{"formula": "LaY2In", "sg": "P4/mmm", "xc": "MACE-MPA-0 (machine-learned potential)", "compression modulus [GPa]": 46}
{"formula": "Be2SiGeP3Sb", "sg": "P1", "xc": "r²SCAN", "electron effective mass [m₀]": 0.29}
{"formula": "Ca₂CdZnSe₂S₂", "sg": "C2, #5", "xc": "PET-MAD-S 1.6 (machine-learned potential)", "remark": "without LO-TO splitting", "top zone-centre optical mode [1/cm]": 287}
{"formula": "Ti₃Ge", "sg": "Pm-3m, #221", "xc": "GGA-PBEsol", "calculated band gap [eV]": 0.00}
{"formula": "ScCo₂Sn", "sg": "Fm-3m, #225", "xc": "LDA", "lowest Γ-point phonon frequency excluding acoustic modes (imaginary reported as negative) [1/cm]": 188.8}
{"formula": "LuBiO₄", "sg": "P2/c, #13", "xc": "PET-OMat-S+D3(BJ) (machine-learned potential)", "lowest Γ-point phonon frequency excluding acoustic modes (imaginary reported as negative) [1/cm]": 55.02}
{"formula": "SrCuZn", "sg": "P4/nmm, #129", "xc": "LDA", "electronic density of states near the Fermi level (within about 0.2 eV) [states/eV per atom]": 0.572}
{"formula": "GaB₂AlN₃As", "sg": "Pm, #6", "xc": "GGA-PBEsol", "highest phonon frequency at q = 0 for the cell used in the calculation [1/cm]": 928.2}